orthorhombic Hf$_2$VFeAl$_2$(100) surface in #38 | r2SCAN | H adsorption energy (r2SCAN): -0.77 eV | S adsorption energy (r2SCAN): -3.01 eV | r²SCAN adsorption energy difference ΔE_H* − ΔE_S*: 2.24 eV